We ran PBEsol on HSE06 geometries on the complex formed by a Si-on-C antisite defect and a vanadium dopant on a Si site in 4H-silicon carbide (4H polytype, charge -1, spin 1, on the quasi-cubic site of C and the quasi-cubic site of Si, about C3v symmetry, nucleus: Si with 3 C at 1.88 to 1.89 Å and 1 Si at 2.17 Å, 3.78 Å from the atom with the most spin, mean of 3 alike) (remark: the isotropic part lacks core polarization) and found that its ²⁹Si isotropic hyperfine coupling constant is -14.2 MHz and its axial component b of the ²⁹Si hyperfine tensor (A∥ = a + 2b) is -0.87 MHz.
When the Ag_Zn-Li_i associate in wurtzite zinc oxide (charge +1, spin 1/2, about Cs symmetry, nucleus: Li with 3 O at 1.83 to 1.95 Å, 5 Zn at 2.42 to 2.59 Å and 1 Ag at 2.60 Å, part of the defect, 2.6 Å from the atom with the most spin) is calculated with HSE06, the contact hyperfine coupling to the lithium-7 nucleus is -1.76 MHz, the axial component b of the ⁷Li hyperfine tensor (A∥ = A_iso + 2b) is -0.70 MHz, the C_Q(⁷Li) is -0.31 MHz, the η_EFG is 0.37 and the local spin population from Voronoi analysis is -0.004 electrons.
When the NH2* + O* → NH* + OH* step on the (0001) surface of Ti5Si3 with mixed Si/Ti termination is calculated with rev-vdW-DF2 (remark: not checked against measurements; the program warned about an electronic state; an adsorbed atom has sunk below the surface), the reaction energy E_rxn, non-interacting separate adsorbates is 0.66 eV.
When the reaction Si2H6* → 2 SiH3* on Ni-terminated δ-Ni2Si(100) (axes b < a < c) precovered with 2.9 PF3 per nm² (supercell area of 1.05 nm²) is calculated with harmonic transition-state theory on rev-vdW-DF2 (remark: this method missed its lab check on clean surfaces' barriers; the layer rearranges into a higher form than its reference, and a lower one may exist; the barrier may be too high, as the path starts above the reactants' lowest state; the saddle has no imaginary mode on a rigid slab; the barrier may be too low, as DFT didn't follow the whole path; an earlier saddle may be higher), the log10 of the reverse rate constant in s⁻¹ at 300 °C, per site at unit coverages is 0.6.